O2 interstitial in amorphous InGaZnO4 with a low mass density of 5.53 g cm⁻³, site: beside a void, form at q = 0: triplet O2, metal bonds: none on either O
functional: r2SCAN meta-GGA
remark: a learned potential made the glass; not checked against measurements, and a related check on crystals missed; one site in one model; includes a lasting rearrangement of the glass
Ec − ε(0/-): -0.10 eV